First-principles data

amorphous HfO2 surface with 6.7 F atoms per nm², MoO2Cl2 adsorbed on a full inhibitor layer of butanethiol (bound by BuSH + F* → C4H9S* + HF; 4.2 per nm²), less one molecule per cell,, 1.19 nm² supercell by transition-state theory on ωB97M-V//r2SCAN+rVV10 (remark: not checked against measurements; one patch of a glass that a learned potential made; the slab has a lower form; with estimated vibrations) -> Arrhenius activation energy of molecular desorption (400 °C) 1.00 eV, log10 of the rate constant of molecular desorption in s⁻¹ (250 °C) 8.3, log10 of the rate constant of molecular desorption in s⁻¹ (400 °C) 10.5, log10 of the rate constant of molecular desorption in s⁻¹ (550 °C) 11.9